First-principles data

When a dangling bond on an As atom bonded to three Ga, near the HfO$_{2}$–GaAs(110) interface (1.2 Å into the GaAs from interface 2, the lower (110) face of GaAs against HfO2, total charge +1, reaction: among the atoms of As-H + H on an anion, a step that breaks As-H and O-H and forms As-H and As-H) is calculated with DFT-r2SCAN (remark: one path at one site in one model; a more direct path may be much lower; the end differs between HSE06 and r2SCAN; only H's modes are counted; not checked against measurements), the zero-point correction to the forward barrier (with hydrogen) is -0.131 eV, the zero-point correction to the forward barrier (with deuterium) is -0.093 eV, the zero-point correction to the reverse barrier (with hydrogen) is -0.024 eV, the zero-point correction to the reverse barrier (with deuterium) is -0.017 eV, the zero-point correction to the reaction energy (with hydrogen) is -0.107 eV and the zero-point correction to the reaction energy (with deuterium) is -0.075 eV.
We ran RPBE//rev-vdW-DF2 on the elementary step BH$_{2}$N(C(CH$_{3}$)(NCH(CH$_{3}$)$_{2}$))(CH(CH$_{3}$)$_{2}$)* → BH$_{2}$* + iPr-AMD* over Co(0001) (iPr-amd: N,N'-diisopropylacetamidinate) (remark: the reactant is unbound in this method, so this means little) and found that its activation barrier from the adsorbed reactant is 1.03 eV.